Calculations on the As_Sb defect in ordered Ga0.5Al0.5Sb (P-4m2, tetragonal) (ordered phase of the alloy) with r2SCAN+rVV10 yield a Bader charge of the As atom in charge state 0 of -1.40 e.